DFT results

compound & system & method & remark & shortest bond length Zr-O [Å] & longest bond length Zr-O [Å] \\
\hline
surface-hydroxylated m-ZrO$_{2}$($\bar{1}$11) (4.5 OH_br/nm²) & surface Zr atom (bonded to 7 O; 1.6 Å below the adsorbate-free surface's top heavy atom) beside reacted HCOOH (split into CHO2 (on Zr) and H (on O)), coverage 0.75 per nm² & r²SCAN+rVV10 & other products may be lower & 2.04 & 2.34 \\